Simulation summary

tetragonal Y2BiO2 (I4/mmm, No. 139) (under biaxial strain of -0.75% in the (001) plane) was studied in PBE (remark: doubtful), where its density of states within about 0.2 eV of the Fermi level equals 0.119 states/eV per atom.
hexagonal Hf6CoBi2 (P-62m, No. 189) (under biaxial strain of -1.5% in the (0001) plane) was studied in PET-OMAD-S (machine-learned potential), where its volume equals 20.5 Å³/atom.
A two-dimensional structure of YVS6 (+1.2% in-plane biaxial strain) was studied in PBEsol (remark: doubtful), where its energy relative to the unstrained cell equals 1.227 meV/atom and its mean in-plane stress, positive in tension equals 1.091 N/m.
Within HSE06@PBE, RbSr2AsI2 (P-6m2) is found to have a calculated band gap of 1.51 eV.
Within r2SCAN, MoZrS4 (Cmmm) is found to have a volume of 21.0 Å³/atom.
Within PBE, CuAu-ordered GaSb0.5As0.5 (under biaxial strain of -0.5% in the (001) plane) is found to have a lowest optical phonon at the zone centre (negative if imaginary) of 58.72 cm⁻¹.
Within rSCAN, a two-dimensional structure of TiZrPTe2 (uniaxial strain of +4.8% in the sheet plane, transverse to the shortest primitive vector, no Poisson relaxation) is found to have a calculated band gap of 0.00 eV.
Within PET-OMat-S (machine-learned potential), orthorhombic FePtNi2 (Pmma, No. 51) (+2.4% axial strain in the [100] direction) is found to have a volume of 12.5 Å³/atom.